## (100)-oriented freestanding β-Ga2O3 (C2/m) film 6 cation layers thick, indexed on a 12.2 × 3.0 × 5.8 Å cell, 2×1 cell, bare, doped with 2 Zn for Ga and 1 O vacancy per 35 Å² cell, dopants in the outermost cation layer
r2SCAN on r2SCAN+rVV10 geometries results
remark: the same calculation in r2SCAN+rVV10 missed its lab check
segregation energy from the film center, negative if favorable: -0.426 eV per Zn

## free-standing rs-MgO(100) (bulk space group Fm-3m, thickness of 7 cation layers), 3×3 cell, bare, doped with 1 Zn for Mg per 79 Å² cell, dopants in the outermost cation layer
r2SCAN+rVV10 results
remark: this method missed its lab check
segregation energy from the film center, negative if favorable: -0.156 eV per Zn

## slab model of the orthorhombic Pca21 ZrO2 (100) surface (free-standing, 6 cation layers), polar axis c, 1×2 cell, bare, doped with 1 Zn for Zr and 1 O vacancy per 51 Å² cell, dopants in the outermost cation layer
r2SCAN+rVV10 results
remark: this method missed its lab check; the doped film is only metastable with the dopants in the middle; includes a rearrangement of a face with the dopants in the middle
segregation energy from the film center, negative if favorable: -1.686 eV per Zn